PET-OMAD-S (machine-learned potential) predicts that PtAu (P-6m2) has a bulk elastic modulus of 229 GPa.
r²SCAN+D3(BJ) predicts that NbNCl (Pmn21) has a lattice parameter a of 3.114 angstrom, a unit cell dimension b of 7.024 angstrom, a c-axis length of 5.090 angstrom, a crystal density of 4.247 g/cm^3 and a mean NN distance of 2.071 angstrom.